- amorphous Ge30As6Te64 (at.%): r2SCAN+rVV10 (remark: a learned potential made the glass) mass density 5.338 g/cm^3, E 20.5 GPa, mean coordination 2.70, average bond length 2.660 Å, formation energy relative to the pure elements 0.0627 eV/atom
- amorphous Ge18Sb27Te55 (at.%): r2SCAN+rVV10 (remark: a learned potential made the glass) mass density 5.754 g/cm^3, E 21.3 GPa, mean coordination 2.77, average bond length 2.825 Å, formation energy relative to the pure elements 0.0306 eV/atom